Computed values

Crystal; Symmetry; Case; Theory; Remark; Result
zirconium disilicide; Cmcm, orthorhombic; interstitial vanadium diffusion, axes c < a < b; optB86b-vdW on r²SCAN geometries; not checked against measurements; "migration barrier within the (010) plane 3.04 eV; upper bound on the 3D migration barrier 5.49 eV; dissolution energy of V at the rate-limiting saddle point (reference: bulk vanadium) 3.97 eV"
ditantalum nitride; P-31m, trigonal; vacancy-assisted Na migration, on Ta's site, paired with a vacancy of Ta; PBEsol on r²SCAN geometries; "not checked against measurements; activation energies built on it missed their lab check"; "migration barrier within the (001) plane 4.16 eV; upper bound on the 3D migration barrier 4.58 eV; highest saddle-point energy for solute jumps, relative to the most stable solute–vacancy pair 1.65 eV"